Computed values

With r2SCAN on r2SCAN+rVV10 geometries, we obtain for reacted SiMe3(OH) (split into C3H9OSi (on Hf) and H (on O)) on bare m-HfO2(-111) surface (coverage 0.76 per nm²) (remark: other products may be lower) a shift of the vacuum level by the adsorbate (relative to the adsorbate-free surface) of -0.35 eV.

Calculations on an O atom (bonded to 1 In and 2 Zn; 1.79 Å from the defect) at interstitial H (charge -1; as a hydroxyl; nearest metals Zn at 2.5 Å, In at 2.6 Å, In at 2.6 Å, Zn at 2.7 Å and In at 2.9 Å) in indium zinc oxide (amorphous, 2 In per 1 Zn) with DFT-r2SCAN (remark: such values missed their lab check; a learned potential made the glass; it may ionize in a larger cell; metals trap two of the electrons, and in HSE06 such forms are almost never as stable as charge +1; includes a lasting rearrangement of the glass) yield a quadrupole coupling C_Q of ¹⁷O of 4.82 MHz and a field-gradient asymmetry η of 0.31.

With ωB97M-V/SMD//B3LYP-D4, we obtain for Si–O scission in SiH3-OH by HF(aq) (3 further explicit waters, etchant at 1 mol/L, associative path) (remark: this method missed its lab check) an electronic energy of the second transition state relative to the separated reactants (2 H transfers) of 2.0 kJ/mol and an electronic energy of the product complex relative to the separated reactants of -32.3 kJ/mol.

Calculations on an O atom (bonded to 1 Ga and 3 Zn; 2.95 Å from the defect) at interstitial H (charge +1; as a hydroxyl; nearest metals Ga at 2.4 Å, Zn at 2.5 Å, Zn at 2.5 Å, Zn at 2.7 Å and Zn at 2.7 Å) in amorphous Ga-Zn oxide (Ga:Zn = 1:2) with HSE06 on r2SCAN geometries (remark: such values missed their lab check; a learned potential made the glass; includes a lasting rearrangement of the glass) yield a quadrupole coupling C_Q of ¹⁷O of 2.78 MHz.

With transition-state theory on PBEsol, we obtain for an isolated Pd adatom at the B-type step (triangular microfacet) on Hf(0001) (remark: the same calculation in r2SCAN+rVV10 missed its lab check on barriers) a rate per path of hopping on the terrace (25 °C) of 1.4e+08 s⁻¹, a rate per path of hopping on the terrace (100 °C) of 9.7e+08 s⁻¹, a rate per path of hopping on the terrace (250 °C) of 8.9e+09 s⁻¹ and a rate per path of hopping on the terrace (400 °C) of 3e+10 s⁻¹.

With DFT-r2SCAN, we obtain for C trapped at a vacancy of Nb in NbSi2 (P6222) (C next to 4 Si) a Bader charge of C of -2.52 e and a Bader volume of C of 14.5 Å³.

Calculations on W diffusion along the Σ9 (221)[1-10] symmetric tilt grain boundary in bcc Mo with RPBE (remark: the same calculation in r2SCAN missed its lab check) yield a segregation energy from its most stable site in bulk Mo (negative if bound) of 0.01 eV.

Calculations on an In atom (with a share of the trapped electrons; neighbours O at 2.11, 2.18 and 2.20 Å; nearest metal Zn at 2.90 Å; 1.57 Å from the defect) at an O vacancy (charge 0; the missing O was bonded to 2 In and 2 Zn; nearest metals In at 1.6 Å, Zn at 1.9 Å, In at 2.2 Å, Zn at 2.7 Å and In at 3.8 Å) in indium zinc oxide (amorphous, 5 In per 1 Zn) with r2SCAN ΔSCF (remark: not checked against measurements; a learned potential made the glass; it may ionize in a larger cell) yield a core-level In 3d binding-energy shift (relative to its element's mean in the defect-free film) of -0.17 eV.

Calculations on S bound to a monovacancy in aluminum (Fm-3m) (S next to 9 Al) with PBEsol on rescaled r2SCAN geometries (remark: not checked against measurements) yield a binding energy of interstitial S to the vacancy (positive if they attract, without zero-point energy) of 1.91 eV and a binding energy of interstitial S to the vacancy (positive if they attract, with zero-point energy from r2SCAN) of 1.94 eV.

With LAK ΔSCF on r2SCAN geometries, we obtain for an O atom (neighbours Ga at 1.81 Å (which has 4 O), Ga at 1.93 Å (5 O), Zn at 1.97 Å (4 O); 2.85 Å from the defect) at an O vacancy (charge +2; the missing O was bonded to 2 Ga and 1 Zn; nearest metals Ga at 1.6 Å, Ga at 2.4 Å, Zn at 2.8 Å, Ga at 3.4 Å and Ga at 3.6 Å) in amorphous Ga-Zn oxide (Ga:Zn = 5:1) (remark: not checked against measurements; a learned potential made the glass; without the cell's charged background, about 0.2 eV higher per unit of positive charge) a core-level O 1s binding-energy shift (relative to its element's mean in the defect-free film) of -0.05 eV.

Calculations on a surface N atom (bonded to H and Si, and to Si of the adsorbate; accepting an H bond from N, donating an H bond to N; level with the adsorbate-free surface's top heavy atom) beside the adsorbed product of the step N-SiH2(NHtBu)* + NH2 → N-SiH(NH2)(NHtBu)* + H (earlier: SiH2(NHtBu)2 binds at N-H and loses NHtBu as tBuNH2) on β-Si3N4(0001) surface with 6.0 NH2 and 6.0 NH groups per nm² (coverage 0.67 per nm²) with r2SCAN+rVV10 (remark: the product may have lower forms) yield a bond length N-H of 1.02 Å, a bond length N-Si of 1.73 Å, a bond length N-Si (to the adsorbate) of 1.71 Å, a hydrogen-bond length from H to its acceptor (accepted from N) of 2.36 Å and a hydrogen-bond length from H to its acceptor (donated to N) of 1.97 Å.

With ωB97X-D3(BJ), we obtain for the gas-phase protolysis SiH2I2 + PH3 → PH2SiHI2 + H2 a Si-P distance (new bond in the first product) of 2.22 Å, a Si-P Mayer bond order (new bond in the first product) of 1.09, a Hirshfeld charge on the Si in the first product of 0.19 e, a H-H distance (new bond in the second product) of 0.76 Å and a H-H Mayer bond order (new bond in the second product) of 1.00.